When anti-site disordering in Al3Ru2 [I4/mmm, no. 139] (long-range order parameter 0.75, where 1 is ordered and 0 random) is calculated with PBEsol, the shortest distance from Ru to the nearest Ru is 2.52 Å, the shortest distance from Ru to the nearest Al is 2.40 Å and the shortest distance from Al to the nearest Al is 2.55 Å.

When Ru randomly substituted for Cu in Cu (copper) [Fm-3m, no. 225] (2.9 per 100 lattice sites) is calculated with PBEsol, the shortest distance from Ru to the nearest Ru is 2.40 Å, the shortest distance from Ru to the nearest Cu is 2.51 Å and the shortest distance from Cu to the nearest Cu is 2.45 Å.

When randomly placed Ru atoms on Ta sites in TaC [Fm-3m] (12.0 per 100 lattice sites, or 24% of the Ta sites) is calculated with PBEsol, the shortest distance from Ru to the nearest Ru is 3.06 Å, the shortest distance from Ru to the nearest Ta is 2.78 Å, the shortest distance from Ru to the nearest C is 2.03 Å, the shortest distance from Ta to the nearest Ta is 2.98 Å, the shortest distance from Ta to the nearest C is 2.05 Å and the shortest distance from C to the nearest C is 2.77 Å.

We ran PBEsol on amorphous Ru35Al65 (melt-quenched) (remark: one sample is partly crystalline; a learned potential made the glass) and found that its shortest distance from Ru to the nearest Ru is 2.44 Å, its shortest distance from Ru to the nearest Al is 2.35 Å and its shortest distance from Al to the nearest Al is 2.44 Å.

We ran PBEsol on amorphous RuSi (melt-quenched) (remark: a learned potential made the glass) and found that its shortest distance from Ru to the nearest Ru is 2.52 Å, its shortest distance from Ru to the nearest Si is 2.24 Å and its shortest distance from Si to the nearest Si is 2.37 Å.